Simulation summary

Sr₂Ag₃Au₃Ga₈ (Immm) by LDA => density of states within about 0.4 eV of the Fermi level 0.374 states/eV per atom
LaScNi₁₀ (Pmmm) by r2SCAN => density of states within about 0.4 eV of the Fermi level 0.893 states/eV per atom, spin polarisation near the Fermi level -50.52 %, largest spin moment on one atom 0.528 μB